* Y₂Ir₃Ga (P6₃/mmc), neutral antisite Y on the Ir sublattice (Y_Ir), 36-atom cell, from the pure elements: SevenNet-0 (machine-learned potential) energy of formation 1.6 eV
* Ta3Mo (P21/m), (001) surface, 11.0 Å film: r²SCAN mean distance to the closest neighbouring atom 2.681 Å, slab thickness between the outermost nuclei 9.860 Å, min. internuclear distance 2.600 Å